Sc4Pt2Ag in R-3m / PBEsol / mean density of states in a window of roughly ±0.2 eV centred on EF: 0.819 states/eV per atom / G_VRH: 29.48 GPa / Young's modulus E in the Hill approximation: 81.22 GPa / elastic stiffness constant C11: 146.5 GPa / elastic stiffness constant C12: 107.5 GPa / elastic stiffness constant C13: 81.86 GPa
orthorhombic Hf3Rh2CuGaAl2 in Amm2 / HSE06 / mean density of states in a window of roughly ±0.2 eV centred on EF: 0.167 states/eV per atom
(10-10) rhombohedral MgLa3Zn4 surface in R-3m, 7.3 Å thick / MS1 / mean density of states in a window of roughly ±0.2 eV centred on EF: 0.918 states/eV per atom
PdZn3 in I4/mmm, (100) surface, 9.4 Å film / r2SCAN (remark: doubtful) / mean density of states in a window of roughly ±0.2 eV centred on EF: 0.242 states/eV per atom
tetragonal Pt2Ni in I4/mmm / r2SCAN / mean density of states in a window of roughly ±0.2 eV centred on EF: 0.781 states/eV per atom / ⟨vF⟩: 5.229 10⁵ m/s / spin polarisation of the electronic states near the Fermi level: -51.83 % / maximum local spin moment: 1.074 μ_B / orbital magnetic moment μL of the most magnetic species: 0.020 μ_B
orthorhombic AuSn in Pnma / TASK / mean density of states in a window of roughly ±0.2 eV centred on EF: 0.402 states/eV per atom
monoclinic Ti3Sn2N5 in C2/m / HSE06 / mean density of states in a window of roughly ±0.2 eV centred on EF: 0.256 states/eV per atom
Fe2CoPt2Ni in P4mm, (110) surface, 7.5 Å film / PBEsol / mean density of states in a window of roughly ±0.2 eV centred on EF: 1.075 states/eV per atom / maximum local spin moment: 3.113 μ_B
(010) orthorhombic Pd3Ag2Sn surface in Cmmm, 6.1 Å thick / HSE06 / mean density of states in a window of roughly ±0.2 eV centred on EF: 0.190 states/eV per atom
HfSi2, slab model of the (0001) surface, with a thickness of about 11 Å / LDA / mean density of states in a window of roughly ±0.2 eV centred on EF: 0.369 states/eV per atom
Pd2Au2Bi, (100) film, about 14 Å thick (on the ordered crystal's own axes), with Ag for the outermost Au / r2SCAN / mean density of states in a window of roughly ±0.2 eV centred on EF: 0.398 states/eV per atom
La4YGa5 in P4/mmm, (110) surface, 10.3 Å film / HSE06 / mean density of states in a window of roughly ±0.2 eV centred on EF: 0.485 states/eV per atom